compound & symmetry & system & method & result & observed \\
\hline
AlN$_2$Sc (11$\bar{2}$0) & P3m1, no. 156 & t$_{film}$ = 8.3 Å & LDA & valence band maximum below the vacuum level 4.60 eV & - \\
MnS2 & Pa-3 & - & PBE & average DOS within approximately ±0.4 eV of the Fermi level 0.574 states/eV per atom; spin polarization near E$_F$ -95.15 %; largest on-site spin moment 1.066 Bohr magnetons & MnS2 (pyrite, Pa-3): ordered moment = 5 μB (for Mn) \\